We ran DFT-HSE06 on Cd$_2$ZnS$_2$Te (0 1 0) (Cm, #8) (4.1 Å film) and found that its calculated E$_g$ is 3.17 eV.
We ran DFT (LDA) on In$_2$SeS (1 1 0) (Pmn2$_1$, #31) (11.4 Å film) and found that its IP is 5.68 eV.
When Pt$_{\mathrm{Rh}}$ in a sheet of rhodium aluminum chloride (RhAlCl$_6$) (1 in 4) is calculated with DFT-r2SCAN, the total magnetic moment per cell is 1 μ_B and the largest on-site spin moment is 0.539 μ_B.
When ScCuB (Cmcm) is calculated with DFT-r2SCAN, the atomic volume is 12.5 Å3/atom.
We ran DFT-HSE06 on the (10$\bar{1}$0) surface plane of Pd-Au-Cu-Sn compound Pd$_2$Au$_3$CuSn$_6$ (P$\bar{3}$m1, #164) (7.2 Å film) (remark: doubtful: it includes the strain energy of another functional's geometry) and found that its surface energy σ is 0.81 J/m^2.
When the (1 1 0) surface plane of Ca-Mg-Al compound Ca$_5$Mg$_4$Al (P4/mmm, #123) (8.2 Å film) is calculated with MS0, the work function φ is 3.11 eV.
We ran DFT-r2SCAN on the Ru-Cu-Al compound RuCu$_3$Al$_6$ (P3m1, #156) and found that its length of lattice vector a is 4.123 Å and its c lattice constant is 10.08 Å.
We ran DFT-HSE06 on Zr$_{\mathrm{La}}$ in barium lanthanum aluminum sulfide (BaLaAlS$_4$) (P2$_1$/m, #11) (1 in 4) and found that its calculated widest band gap in the vicinity of the Fermi level is 1.702 eV, its calculated ε(lowest unoccupied) − ε(highest occupied) is 0.828 eV, its total magnetic moment per cell is 1 μ_B and its largest on-site spin moment is 0.572 μ_B.
We ran DFT-r2SCAN on the (10$\bar{1}$0) surface plane of manganese hafnium fluoride (MnHfF$_6$) (R$\bar{3}$, #148) (6.7 Å film) and found that its surface energy σ is 0.37 J/m^2.
We ran DFT-HSE06 on manganese copper germanide (MnCu$_2$Ge) (Cmcm, #63) and found that its calculated E$_g$ is 0.00 eV.
We ran PET-OMat-S (machine-learned potential) on sodium lanthanum yttrium sulfide (Na$_2$LaYS$_4$) (P2/m, #10) and found that its formation enthalpy is -1.86 eV per atom.
We ran DFT-HSE06 on the (1 0 1) surface plane of La-In compound La$_5$In$_3$ (I4/mcm, #140) (11.0 Å film) and found that its calculated E$_g$ is 0.00 eV.